First-principles data

Within r2SCAN meta-GGA, Y3ScGa2 in Ibam, no. 72 (remark: metallic, and in good metals electrons carry most of the heat) is found to have a bulk/shear modulus ratio of 1.66, a longitudinal sound velocity of 4.71 km s⁻¹, a shear sound velocity of 2.72 km s⁻¹, an average sound speed v_avg of 3.02 km s⁻¹, a θ_D of 306 K and a minimal lattice thermal conductivity (k_min) of 0.65 W m-1 K-1.

Y6Rh5Ga in Immm, no. 71 was studied in r2SCAN meta-GGA, where its yttrium 4d density of states at the Fermi energy per eV per yttrium atom equals 0.36, its rhodium 4d density of states at the Fermi energy per eV per rhodium atom equals 0.40, its gallium 4s density of states at the Fermi energy per eV per gallium atom equals 0.052 and its gallium 4p density of states at the Fermi energy per eV per gallium atom equals 0.52.

Within r2SCAN meta-GGA, SrRuOsP2 in I-4m2, no. 119 is found to have a mean atomic volume of 18.6 Å³ per atom.

Within r2SCAN meta-GGA, PdPt2Au9 in P4/mmm, no. 123 is found to have a DOS at the Fermi level of 0.35 per eV per atom.

CaPd2P2 in P4/nmm, no. 129 was studied in r2SCAN meta-GGA, where its hyperbolic spectral bandwidth Δ(ħω) equals 0.00 eV and its absorptive part ε_2 of the interband dielectric function averaged from 800 to 2500 nm equals 37.

Within r²SCAN+rVV10, germanium monotelluride in P3m1, no. 156 is found to have a DOS at the Fermi level (SOC included) of 0.11 per eV per atom.

Hf2MoZn in P4/mmm was studied in r2SCAN meta-GGA, where its mean net atomic charge of Hf from Bader analysis equals 1.12 e, its mean net atomic charge of Mo from Bader analysis equals -1.23 e and its mean net atomic charge of Zn from Bader analysis equals -1.01 e.

Within HSE06 hybrid DFT, glauberite sodium calcium sulfate is found to have a computed lowest direct bandgap of 7.75 eV and a computed band-gap energy (incl. SOC) of 7.61 eV.

Rb(HF)(H2PO4) in Pna21 was studied in r2SCAN meta-GGA, where its average Bader volume of Rb equals 26.2 Å^3, its average Bader volume of H equals 1.2 Å^3, its average Bader volume of P equals 2.9 Å^3, its average Bader volume of O equals 18.0 Å^3 and its average Bader volume of F equals 19.4 Å^3.

Within r²SCAN+rVV10, C8H11Cl2N3O4 in P-1, no. 2 is found to have an electron occupation of the 2p subshell per carbon atom of 2.4, a centre of gravity of the occupied C 2p states with respect to the top of the valence band of -5.74 eV, an electron occupation of the 1s subshell per hydrogen atom of 0.6, a centre of gravity of the occupied H 1s states with respect to the top of the valence band of -6.02 eV, an electron occupation of the 2p subshell per oxygen atom of 4.4 and a centre of gravity of the occupied O 2p states with respect to the top of the valence band of -3.66 eV.

Sr2ZnZrSe5 in Cmc2_1, no. 36 was studied in HSE06 hybrid DFT, where its computed band gap E_g equals 1.19 eV.

Within r²SCAN shifted to the HSE06 gap, AgRhS2 in P3m1, no. 156 is found to have a n_o(589 nm) of 5.41 and a n_c(589 nm) of 5.29.

niobium metal in Fddd, no. 70 was studied in r2SCAN meta-GGA, where its Nb-site V_zz equals -4.63 ×10²¹ V/m², its η_Q(Nb) equals 0.93, its unsigned quadrupole coupling constant (QCC) of Nb equals 35.8 MHz and its highest-frequency Nb NQR line equals 5.53 MHz.

Within r2SCAN meta-GGA, SrCuAl in P4/nmm is found to have a shortest Cu–Al distance of 2.50 Å and a shortest Sr–Cu distance of 3.25 Å.

Within HSE06 hybrid DFT, GaCrSbO6 in P42nm is found to have a computed band gap E_g of 2.18 eV.

Within r²SCAN+rVV10 shifted to the HSE06 gap, Rb3YU2Te6 in C2/m, no. 12 is found to have a long-wavelength refractive index of 2.51, an ion-clamped dielectric constant of 6.28, a refractive index n (λ = 589 nm) of 2.24, a birefringence Δn at long wavelengths of 0.284, an optical birefringence at 589 nm of 0.133 and an energy at which direct absorption first reaches 1 per micrometre of 1.31 eV.

SrNiSn4 in Cmcm, no. 63 was studied in r2SCAN meta-GGA, where its strontium 4d density of states at the Fermi energy per eV per strontium atom equals 0.30, its nickel 3d density of states at the Fermi energy per eV per nickel atom equals 0.51, its tin 5s density of states at the Fermi energy per eV per tin atom equals 0.090 and its tin 5p density of states at the Fermi energy per eV per tin atom equals 0.41.

Li2HgGa2Br6 in P-1, no. 2 was studied in r²SCAN+rVV10, where its shortest Ga–Br distance equals 2.37 Å, its shortest Li–Br distance equals 2.56 Å and its shortest Li–Hg distance equals 3.22 Å.

Within r²SCAN+U, CdMnO3 in R-3 is found to have an energy above the convex hull of 20 meV atom⁻¹ and a volumetric mass density of 6.34 g/cm3.

Within r2SCAN meta-GGA, Ni4Cu2Si7 in C2/m, no. 12 is found to have a CIE 1976 lightness of 75, an a* (CIELAB colour) of -2, a colour coordinate b* of -1 and a chroma C* of 3.

Mg4CoZn in I4/mcm was studied in r2SCAN meta-GGA, where its heat of formation equals 0.07 eV atom⁻¹.

ZrPt5 in Cmmm was studied in r2SCAN meta-GGA, where its zirconium 4d density of states at the Fermi energy per eV per zirconium atom equals 0.26 and its platinum 5d density of states at the Fermi energy per eV per platinum atom equals 0.63.

Within r²SCAN+SOC, C18S2F10 in P-1, no. 2 is found to have a SOC-induced valence-band spin splitting of 0.00 meV, a valence-band linear Rashba/Dresselhaus spin-splitting coefficient of 0.00 eV Å, a conduction-electron spin splitting of 0.00 meV and a spin-splitting coefficient α_CB of 0.00 eV Å.

Within r2SCAN meta-GGA, Sr2YTcO6 in P2_1/c, no. 14 is found to have an energy above the convex hull of 0.0 meV atom⁻¹, an E_coh of 5.98 eV atom⁻¹ and a volumetric mass density of 5.53 g/cm3.